Simulation summary

Formula	Space group	Functional	Formation energy [eV/atom]	expt.
NaIr₄Si₄	P4/mmm	r2SCAN meta-GGA	-0.59	-
Sm₆WO₁₂	R3̄	HSE06 hybrid DFT	-3.35	Sm6WO12 (phase not stated): formation enthalpy = -6508.6 kJ/mol
Sr₃PbSe₃S	Pm3̄m	r2SCAN+rVV10	-1.98	-
YTiSi	P4/nmm	DFT (PBEsol)	-0.71	-
ZrI2	P63/mmc	rev-vdW-DF2	-0.91	ZrI2 (phase not stated): formation enthalpy = -259 kJ/mol (298 K)
CsNi₁₂Ge₄Te₈	P6̄m2	r2SCAN+rVV10	-0.29	-
ScNiB₄	Cmmm	r2SCAN meta-GGA	-0.60	-
VAg₆Al₂	I4/mmm	r2SCAN meta-GGA	-0.07	-